Computed values

formula; symmetry; functional; result
Y2UPuO8; Pmmm; DFT (r2SCAN); "U atomic magnetic moment μ(U) 0.07 μ_B; Pu atomic magnetic moment μ(Pu) 3.62 μ_B"
Mg30FeCrO32; Pmmm; r2SCAN+U; "Fe atomic magnetic moment μ(Fe) 3.42 μ_B; Cr atomic magnetic moment μ(Cr) -3.14 μ_B"
Ag2VCl6; P2_1/c; r2SCAN+U+rVV10; "Ag atomic magnetic moment μ(Ag) -0.03 μ_B; V atomic magnetic moment μ(V) 1.10 μ_B"
LiTl2MnBr6; P2_1/c; r2SCAN+U+rVV10; Mn atomic magnetic moment μ(Mn) 4.09 μ_B